Computed values

According to r2SCAN-L, a neutral Al vacancy (next to 4 Al and 10 Mo) in Mo4Al3 (space group I4/mmm) (supercell of 35 atoms) has a DOS near EF (about ±0.4 eV) of 0.553 states/eV per atom.